compound  symmetry  system  theory  remark  result
Ba2ScFeO6  Fm-3m  -  r2SCAN  not the ground state; doubtful  harmonic mean of the directional hole effective masses 1.332 m_0
cubic Ni-Ag-Zn compound Ni<sub>2</sub>AgZn  Fm-3m  at a pressure of 16 GPa  CHGNet 0.3.0 (machine-learned potential)  -  mean atomic volume 12.2 Å³ per atom
trigonal Al<sub>4</sub>AsGa<sub>2</sub>Sb<sub>5</sub>  P3m1  -  HSE06  -  calculated minimum vertical band gap 0.923 eV; harmonic mean of the directional hole effective masses 0.165 m_0
Hf2SnGeO8  Cmm2  -  TASK  -  effective mass of electrons 0.58 m_0
cubic cadmium zinc sulfide (CdZn<sub>3</sub>S<sub>4</sub>)  P-43m  -  PET-OMat-S (machine-learned potential)  -  mean atomic volume 21.6 Å³ per atom
hexagonal AsN<sub>2</sub>Ti<sub>3</sub>  P6<sub>3</sub>/mmc  -  PBEsol  -  incompressibility 218 GPa
monoclinic KNa<sub>5</sub>O<sub>2</sub>S  Cm  -  PBEsol  -  E<sub>form</sub> -1.11 eV/atom
Al7P6Sb  R3m  -  SevenNet-l3i5 (machine-learned potential)  without LO-TO splitting  highest phonon wavenumber at q = 0 (without LO–TO splitting) 412 cm⁻¹
tetragonal Ag-Cu-Al compound AgCuAl<sub>2</sub>  I-4m2  -  PBEsol  -  mean atomic volume 14.7 Å³ per atom
CsRb3Pd2Te4  C2  -  HSE06  -  calculated VBM–CBM gap 1.17 eV
HgZn3S4  P-43m  -  PBEsol  without LO-TO splitting  highest phonon wavenumber at q = 0 (without LO–TO splitting) 315 cm⁻¹
monoclinic Be<sub>2</sub>Se<sub>3</sub>TeZn<sub>2</sub>  Pm  -1% (100) biaxial strain  r2SCAN+SOC  -  mean atomic volume 20.9 Å³ per atom
tetragonal zinc nickel phosphide (ZnNiP)  I4/mmm  lattice parameters set to MgNiP values  HSE06  -  DOS within ~0.2 eV of E<sub>F</sub> 0.202 states/eV per atom
LaSc2InN  P4/mmm  -  BEEF-vdW  -  mean atomic volume 21.5 Å³ per atom
InAlPSb  P3m1  -  r2SCAN  without LO-TO splitting  highest phonon wavenumber at q = 0 (without LO–TO splitting) 408 cm⁻¹
monoclinic AlAsPTl  Cm  -  PET-OMat-S (machine-learned potential)  -  E<sub>form</sub> -0.17 eV/atom
tetragonal rubidium potassium cadmium telluride (RbKCdTe<sub>2</sub>)  I-4m2  -  r2SCAN  -  harmonic mean of the directional hole effective masses 0.704 m_0
Si5Se7  C2/m  -  PBEsol  without LO-TO splitting  highest phonon wavenumber at q = 0 (without LO–TO splitting) 370 cm⁻¹
cubic Al-Hf-Ir compound AlHfIr<sub>2</sub>  Fm-3m  lattice parameters set to MgHfIr<sub>2</sub> values  AM05+SOC  -  DOS within ~0.2 eV of E<sub>F</sub> 0.806 states/eV per atom; avg. Fermi velocity v<sub>F</sub> 2.994 10⁵ m/s
orthorhombic Ni-In-Sn compound Ni<sub>4</sub>InSn<sub>7</sub>  Amm2  -  PBEsol  -  mean atomic volume 18.3 Å³ per atom
Mg2In2O5  R3m  +3% uniaxial strain along [0001]  PBEsol+D3(BJ)  -  E<sub>strain</sub> 5.722 meV/atom; σ<sub>uniaxial</sub> (tensile > 0) 4.714 GPa
Ti6HfSiC4  P-6m2  -  r2SCAN  -  ρ<sub>ph</sub>(300 K) in the ab plane 24.61 μΩ·cm; ρ<sub>c</sub> (phonon-limited, 300 K) 182.3 μΩ·cm; dimensionless electron–phonon coupling λ<sub>el</sub>-ph 0.373; electron mean free path at 300 K 8.216 nm
rhombohedral barium strontium telluride (BaSrTe<sub>2</sub>)  R-3m  uniaxial strain ε = +3% along [11-20]  SG4  without LO-TO splitting  highest phonon wavenumber at q = 0 (without LO–TO splitting) 131 cm⁻¹
Sc3Br2ClI6  Cm  -  vdW-DF3-opt2  -  energy relative to the composition-weighted average of ScBrI<sub>2</sub> and ScClI<sub>2</sub> in their Cm forms 0.089 meV/atom